{"formula": "orthorhombic Ni₂Pd₅Se₄", "sg": "#18", "xc": "DFT-r2SCAN", "volume per atom [A^3/atom]": 16.6}
{"formula": "monoclinic MnCoAsF", "sg": "#6", "xc": "r2SCAN+rVV10", "volume per atom [A^3/atom]": 12.7}